DFT results

gaseous Nb(OH)3F2 | ωB97X-D3(BJ) | dipole moment: 2.06 D
gaseous Sc(CH3NC(CH3)NCH2)Cp2 | ωB97X-D3(BJ) | dipole moment: 2.04 D